Calculated properties

Within r²SCAN with semicore states, a Zn atom (bonded to 4 O at 1.95 to 2.18 Å) in a-InGaZnO4 (low density, 5.24 g/cc) (non-defective cell, melt-quench realization 4) (remark: such values missed their lab check; a learned potential made the glass) is found to have a quadrupole coupling C_Q of ⁶⁷Zn of 26.0 MHz.